First-principles data

Crystal	Symmetry	System	Method	Remark	Interaction energy of the pair (negative for attraction) [eV]
Ta₄ScV₇ intermetallic	C222₁, no. 20	intermediate defect pair	TPSS	doubtful: it includes the strain energy of another functional's geometry	-0.305